Calculated properties

r2SCAN gives Dy2TeS2 (Immm) (remark: 4f moments left out) a net magnetic moment of 0.00 μB per atom.
DD-r2SCANH with spin-orbit coupling predicts that Tl2ZnBr4 (P42/nnm) has a computed band gap of 3.86 eV.
a learned potential, which relaxed it where DFT didn't predicts that KBaMn2Sb4 (Pm) has a volume, as a learned potential alone relaxes it of 31.83 Å³ per atom, a formation energy, as a learned potential alone relaxes it of -0.462 eV per atom and an energy above rivals, as a learned potential alone relaxes it of 68 meV per atom.
r2SCAN predicts that NpMn2Ge2 (I4/mmm) has a net magnetic moment of 0.00 μB per atom.
PBE gives TiFe5 (F-43m) a density of 7.27 g/cm³, an energy above competing phases of 23 meV/atom, a cohesive energy of 5.10 eV/atom and a states at Fermi level of 0.84 per eV per atom.
r2SCAN gives Gd2MgNi2 (P4/mbm) a density of 7.40 g/cm³ and a states at Fermi level of 0.73 per eV per atom.
HSE06 predicts that LiCa2AuN2 (P42/mnm) has a computed least direct gap of 1.75 eV.
r2SCAN gives Co2Pt (Immm) a formation energy of -0.05 eV per atom.
r2SCAN+U gives dittmarite-type KMnPO4·H2O a computed band gap of 4.08 eV.
r2SCAN predicts that EuNbO4 (C2/c) (remark: the magnetic order is undecided) has a net magnetic moment of 1.00 μB per atom.
HSE06 predicts that LiLuSe2 (R-3m) has a computed least direct gap of 3.88 eV.
r2SCAN+rVV10 gives AgV2O2F5 (I4/mmm) a density of 4.76 g/cm³ and a cohesive energy of 4.93 eV/atom.
PBEsol predicts that Pr2CuSb4 (P-4m2) has a density of 7.57 g/cm³ and a states at Fermi level of 0.36 per eV per atom.
r2SCAN+U gives Sr2FeRuO6 (R-3) a volume of 12.1 Å³ per atom.
r2SCAN predicts that Rb3NaCr2O8 (P-3m1) (no spin) has a volume of 17.0 Å³ per atom.
r2SCAN+rVV10 predicts that Ba3LaSb3 (Cc) has a formation energy of -1.38 eV per atom.